DFT results

Sn replacing As (Sn_As) in monoclinic K2AgAs3Se6 (P2_1/c, #14) (4e (0.39, 0.17, 0.51)) was studied in r2SCAN+rVV10 with HSE06 band edges, where its (+/0) charge transition level above the VBM equals 0.34 eV, its (+/0) charge transition level below the CBM equals 1.80 eV, its (0/-) charge transition level above the VBM equals 0.70 eV and its (0/-) charge transition level below the CBM equals 1.44 eV. Within r2SCAN meta-GGA, hexagonal SrPtAs(10-10) surface (P6_3/mmc, #194) (half a layer of Sr termination above PtAs) is found to have a work function φ of 2.4 eV.